Calculated properties

We ran DFT (r2SCAN) on a Zn atom (bonded to 4 O; 3.59 Å from the defect) at interstitial H (charge -1; as H on metal; nearest metals Zn at 1.6 Å, Ga at 1.7 Å, Ga at 3.1 Å, Zn at 3.2 Å and Zn at 3.4 Å) in amorphous Ga-Zn oxide (Ga:Zn = 1:5) (remark: not checked against measurements; a learned potential made the glass; usually not the lowest form at this charge; without the cell's charged background, about 0.2 eV higher per unit of positive charge; with the core hole its sign may differ) and found that its initial-state ΔBE(Zn 1s) vs. the Zn mean in the defect-free film is -0.29 eV and its initial-state Zn 1s core-level binding energy shift relative to the same atom in the defect-free structure is 0.01 eV.
When a Zn atom (bonded to 4 O; 3.61 Å from the defect) at an O vacancy (charge 0; the missing O was bonded to 2 Ga and 1 Zn; nearest metals Zn at 1.5 Å, Ga at 1.9 Å, Ga at 2.4 Å, Ga at 2.9 Å and Zn at 3.2 Å) in amorphous Ga-Zn mixed oxide with a molar Ga-to-Zn ratio of 1:2 is calculated with DFT (r2SCAN) (remark: not checked against measurements; a learned potential made the glass; includes a lasting rearrangement of the glass; with the core hole its sign may differ), the initial-state ΔBE(Zn 1s) vs. the Zn mean in the defect-free film is -0.53 eV and the initial-state Zn 1s core-level binding energy shift relative to the same atom in the defect-free structure is -0.36 eV.
We ran DFT (r2SCAN) on a Zn atom (bonded to 4 O; 2.73 Å from the defect) at an O vacancy holding one H (charge -1; as H on metal; the missing O was bonded to 3 In and 1 Zn; nearest metals In at 1.7 Å, Zn at 1.7 Å, In at 2.1 Å, In at 2.5 Å and Ga at 3.6 Å) in InGaZnO4 (amorphous) (remark: not checked against measurements; a learned potential made the glass; it may ionize in a larger cell; metals trap two of the electrons, and in HSE06 such forms are almost never as stable as charge +1; without the cell's charged background, about 0.2 eV higher per unit of positive charge; with the core hole its sign may differ) and found that its initial-state ΔBE(Zn 1s) vs. the Zn mean in the defect-free film is -0.40 eV and its initial-state Zn 1s core-level binding energy shift relative to the same atom in the defect-free structure is -0.04 eV.
When a Zn atom (with a share of the trapped electrons; neighbours O at 2.00, 2.00 and 2.15 Å; nearest metal Zn at 2.35 Å; 3.92 Å from the defect) at interstitial H (charge -1; as a hydroxyl; nearest metals Zn at 2.2 Å, In at 2.5 Å, Zn at 2.5 Å, Zn at 2.6 Å and Zn at 2.7 Å) in amorphous In-Zn mixed oxide with a molar In-to-Zn ratio of 1:2 is calculated with DFT (r2SCAN) (remark: not checked against measurements; a learned potential made the glass; it may ionize in a larger cell; metals trap two of the electrons, and in HSE06 such forms are almost never as stable as charge +1; includes a lasting rearrangement of the glass; without the cell's charged background, about 0.2 eV higher per unit of positive charge; with the core hole its sign may differ), the initial-state ΔBE(Zn 1s) vs. the Zn mean in the defect-free film is 0.86 eV and the initial-state Zn 1s core-level binding energy shift relative to the same atom in the defect-free structure is 0.56 eV.
When a Zn atom (bonded to 4 O; 3.31 Å from the defect) at an O vacancy holding one H (charge +1; as H on metal; the missing O was bonded to 1 In and 3 Zn; nearest metals Zn at 1.8 Å, Zn at 2.0 Å, In at 2.4 Å, Zn at 2.5 Å and Zn at 3.0 Å) in amorphous In-Zn oxide (In:Zn = 1:3) is calculated with DFT (r2SCAN) (remark: not checked against measurements; a learned potential made the glass; without the cell's charged background, about 0.2 eV higher per unit of positive charge; with the core hole its sign may differ), the initial-state ΔBE(Zn 1s) vs. the Zn mean in the defect-free film is 0.04 eV and the initial-state Zn 1s core-level binding energy shift relative to the same atom in the defect-free structure is 0.13 eV.
When a Zn atom (bonded to 5 O; 3.70 Å from the defect) at an O vacancy (charge +2; the missing O was bonded to 1 Ga and 2 Zn; nearest metals Zn at 2.3 Å, Zn at 2.4 Å, Ga at 2.5 Å, Zn at 2.9 Å and Ga at 3.0 Å) in non-crystalline In–Ga–Zn oxide with [In]:[Ga]:[Zn] = 1:3:6 is calculated with DFT (r2SCAN) (remark: not checked against measurements; a learned potential made the glass; without the cell's charged background, about 0.2 eV higher per unit of positive charge; with the core hole its sign may differ), the initial-state ΔBE(Zn 1s) vs. the Zn mean in the defect-free film is -0.41 eV and the initial-state Zn 1s core-level binding energy shift relative to the same atom in the defect-free structure is 0.13 eV.
When a Zn atom (bonded to 4 O; 3.78 Å from the defect) at interstitial H (charge -1; as H on metal; nearest metals Zn at 1.6 Å, Zn at 1.8 Å, Ga at 3.1 Å, Ga at 3.2 Å and Zn at 3.3 Å) in amorphous Ga-Zn mixed oxide with a molar Ga-to-Zn ratio of 1:1 is calculated with DFT (r2SCAN) (remark: not checked against measurements; a learned potential made the glass; usually not the lowest form at this charge; without the cell's charged background, about 0.2 eV higher per unit of positive charge; with the core hole its sign may differ), the initial-state ΔBE(Zn 1s) vs. the Zn mean in the defect-free film is -0.70 eV and the initial-state Zn 1s core-level binding energy shift relative to the same atom in the defect-free structure is 0.05 eV.
When a Zn atom (bonded to 4 O; to 5 O without the defect; 3.19 Å from the defect) at an O vacancy (charge 0; the missing O was bonded to 1 In and 3 Zn; nearest metals Zn at 1.7 Å, In at 1.8 Å, Zn at 2.1 Å, Zn at 2.2 Å and Zn at 3.2 Å) in amorphous In-Zn oxide (In:Zn = 1:5) is calculated with DFT (r2SCAN) (remark: not checked against measurements; a learned potential made the glass; includes a lasting rearrangement of the glass; with the core hole its sign may differ), the initial-state ΔBE(Zn 1s) vs. the Zn mean in the defect-free film is 0.71 eV and the initial-state Zn 1s core-level binding energy shift relative to the same atom in the defect-free structure is 0.74 eV.
We ran DFT (r2SCAN) on a Zn atom (bonded to 4 O; 3.18 Å from the defect) at an O vacancy (charge +2; the missing O was bonded to 2 In and 2 Zn; nearest metals Zn at 2.3 Å, In at 2.3 Å, In at 2.4 Å, Zn at 2.9 Å and Zn at 3.2 Å) in non-crystalline In–Ga–Zn oxide with [In]:[Ga]:[Zn] = 1:1:2 (remark: not checked against measurements; a learned potential made the glass; includes a lasting rearrangement of the glass; without the cell's charged background, about 0.2 eV higher per unit of positive charge; with the core hole its sign may differ) and found that its initial-state ΔBE(Zn 1s) vs. the Zn mean in the defect-free film is -0.07 eV and its initial-state Zn 1s core-level binding energy shift relative to the same atom in the defect-free structure is 0.27 eV.
When a Zn atom (bonded to 5 O; 3.17 Å from the defect) at two interstitial H from a split H2 (charge 0; as one H on metal and a hydroxyl; the metals nearest to either H are Zn at 1.7 Å, Zn at 1.8 Å, Zn at 2.2 Å, In at 2.6 Å and In at 2.8 Å) in non-crystalline In–Ga–Zn oxide with [In]:[Ga]:[Zn] = 2:1:3 is calculated with DFT (r2SCAN) (remark: not checked against measurements; a learned potential made the glass; with the core hole its sign may differ), the initial-state ΔBE(Zn 1s) vs. the Zn mean in the defect-free film is -0.84 eV and the initial-state Zn 1s core-level binding energy shift relative to the same atom in the defect-free structure is -0.01 eV.